Computed values

alumotantite (AlTaO$_{4}$), F$_{O}$, site 8d at 0.23 0.19 0.08 by r²SCAN with HSE06 band edges (remark: further charges may be stable) => ZPL position for hole capture by a center of charge 0 4.50 eV, E$_{rel}$ (h⁺ capture at q = 0) 0.87 eV, average phonon energy ⟨ħω⟩ for hole trapping at a defect of charge 0 93 meV, lower limit of the Huang-Rhys parameter for hole capture at q = 0 9.4, classical hole capture barrier (q = 0) 3.76 eV, luminescence band maximum for radiative capture of a hole by the defect with charge 0 3.62 eV